Computed values

[HSE12s] tetragonal MoGe2, Cd_Ge, sublattice concentration 1/18: DOS near E_F (about ±0.4 eV) = 0.272 states/eV per atom
[HSE06 hybrid DFT] NbMoAlC (niobium molybdenum aluminum carbide) (space group P63mc), vanadium replacing Mo, sublattice concentration 1/8: DOS near E_F (about ±0.4 eV) = 0.335 states/eV per atom